{"compound": "IrNiSi", "space_group": "P4/nmm", "method": "DFT (PBEsol)", "lowest zone-centre optic mode frequency (negative when imaginary) [cm^-1]": 83.16}
{"compound": "AlSiO3", "space_group": "P-31m", "method": "DFT (PBEsol)", "lowest zone-centre optic mode frequency (negative when imaginary) [cm^-1]": 265.2}
{"compound": "MgZrIrAl", "space_group": "F-43m", "method": "PET-MAD-S 1.6 (machine-learned potential)", "lowest zone-centre optic mode frequency (negative when imaginary) [cm^-1]": 128.4}
{"compound": "Fe2Al3", "space_group": "I4/mmm", "method": "MACE-MPA-0 (machine-learned potential)", "lowest zone-centre optic mode frequency (negative when imaginary) [cm^-1]": 170.1}
{"compound": "Mn4AlSnC2", "space_group": "P-6m2", "method": "DFT (r2SCAN)", "remark": "not the ground state; doubtful", "lowest zone-centre optic mode frequency (negative when imaginary) [cm^-1]": 68.42}
{"compound": "LaFe", "space_group": "R-3m", "method": "MACE-MPA-0 (machine-learned potential)", "lowest zone-centre optic mode frequency (negative when imaginary) [cm^-1]": 39.53}
{"compound": "La3Ag2Ga4", "space_group": "C2/m", "method": "PET-OMat-S (machine-learned potential)", "lowest zone-centre optic mode frequency (negative when imaginary) [cm^-1]": 46.28}
{"compound": "Ti3VC2N2", "space_group": "Cm", "method": "MACE-MPA-0 (machine-learned potential)", "lowest zone-centre optic mode frequency (negative when imaginary) [cm^-1]": 146.2}
{"compound": "RbAgInCl6", "space_group": "C2", "method": "DFT (PBEsol)", "lowest zone-centre optic mode frequency (negative when imaginary) [cm^-1]": 38.58}
{"compound": "Ba3SrCa2", "space_group": "P4/mmm", "method": "WC", "lowest zone-centre optic mode frequency (negative when imaginary) [cm^-1]": 46.64}
{"compound": "MgAu2Bi", "space_group": "P4/mmm", "method": "PET-OMat-S (machine-learned potential)", "lowest zone-centre optic mode frequency (negative when imaginary) [cm^-1]": 21.80}
{"compound": "CoPt2Ni4", "space_group": "R3m", "method": "EAM (force field)", "lowest zone-centre optic mode frequency (negative when imaginary) [cm^-1]": 40.77}
{"compound": "HfMoN2", "space_group": "Pnma", "method": "DFT (PBEsol)", "lowest zone-centre optic mode frequency (negative when imaginary) [cm^-1]": 87.85}
{"compound": "ordered Ta0.8Nb0.2Mo", "space_group": "P4/mmm", "method": "MACE-MPA-0 (machine-learned potential)", "lowest zone-centre optic mode frequency (negative when imaginary) [cm^-1]": 40.15}
{"compound": "AgInBi", "space_group": "F-43m", "method": "PET-OMAD-S (machine-learned potential)", "lowest zone-centre optic mode frequency (negative when imaginary) [cm^-1]": 84.03}
{"compound": "Y6BSe3S2", "space_group": "C2/m", "method": "DFT (PBEsol)", "lowest zone-centre optic mode frequency (negative when imaginary) [cm^-1]": 103.0}
{"compound": "LiAgMoO4", "space_group": "I-4", "method": "PET-MAD-S 1.6 (machine-learned potential)", "lowest zone-centre optic mode frequency (negative when imaginary) [cm^-1]": 66.74}
{"compound": "Ti3ZnN", "space_group": "P63/mmc", "method": "DFT (PBEsol)", "lowest zone-centre optic mode frequency (negative when imaginary) [cm^-1]": 127.9}
{"compound": "In4GaAs3Sb2", "space_group": "R3m", "method": "MACE-MPA-0 (machine-learned potential)", "lowest zone-centre optic mode frequency (negative when imaginary) [cm^-1]": 26.64}
{"compound": "Pt4NiAu", "space_group": "P4/mmm", "method": "PET-OMat-S (machine-learned potential)", "lowest zone-centre optic mode frequency (negative when imaginary) [cm^-1]": 50.03}
{"compound": "BaV2F12", "space_group": "P1", "method": "rVV10", "lowest zone-centre optic mode frequency (negative when imaginary) [cm^-1]": 42.04}
{"compound": "HfTiV2N4", "space_group": "R3m", "method": "MACE-MPA-0 (machine-learned potential)", "lowest zone-centre optic mode frequency (negative when imaginary) [cm^-1]": 92.39}
{"compound": "Fe2Pt5Ni3", "space_group": "P4/mmm", "method": "PET-OMat-S (machine-learned potential)", "lowest zone-centre optic mode frequency (negative when imaginary) [cm^-1]": 43.43}
{"compound": "Pt5Cu6Zn", "space_group": "Immm", "method": "PET-OMat-S (machine-learned potential)", "lowest zone-centre optic mode frequency (negative when imaginary) [cm^-1]": 68.66}
{"compound": "Au6Ag5Cu", "space_group": "Immm", "method": "DFT (PBEsol)", "lowest zone-centre optic mode frequency (negative when imaginary) [cm^-1]": 55.55}
{"compound": "RbSrSb", "space_group": "P4/nmm", "method": "PET-OMat-S+D3(BJ) (machine-learned potential)", "lowest zone-centre optic mode frequency (negative when imaginary) [cm^-1]": 37.05}
{"compound": "CrCo5", "space_group": "Cm", "method": "DFT (r2SCAN)", "remark": "doubtful", "lowest zone-centre optic mode frequency (negative when imaginary) [cm^-1]": 142.3}
{"compound": "Ti2MoGa2", "space_group": "P4/mbm", "method": "SevenNet-0 (machine-learned potential)", "lowest zone-centre optic mode frequency (negative when imaginary) [cm^-1]": 66.19}
{"compound": "In3Ga2As4Sb", "space_group": "Cm", "method": "PET-OMat-S (machine-learned potential)", "lowest zone-centre optic mode frequency (negative when imaginary) [cm^-1]": 47.01}
{"compound": "Ti4In", "space_group": "Immm", "method": "DFT (PBEsol)", "lowest zone-centre optic mode frequency (negative when imaginary) [cm^-1]": 71.92}
{"compound": "Ni5In", "space_group": "Cmmm", "method": "DFT (r2SCAN)", "remark": "doubtful", "lowest zone-centre optic mode frequency (negative when imaginary) [cm^-1]": 130.9}
{"compound": "Y2Cr2CSi2", "space_group": "C2/m", "method": "SevenNet-0 (machine-learned potential)", "lowest zone-centre optic mode frequency (negative when imaginary) [cm^-1]": 116.3}